- Mg on the Si sublattice at the (113) twin in C54 TiSi₂, solute density 2.79 per nm², axis labels chosen so that a < b < c: r2SCAN minimum Mg–Si separation 2.75 Å, minimum Mg–Ti separation 2.84 Å, Bader charge of the Mg solute 1.55 e, change in grain boundary normal expansion with respect to the clean boundary 0.11 Å